Calculated properties

r2SCAN gives Rh3La7 (P6_3mc, #186) a bulk modulus of 46 GPa.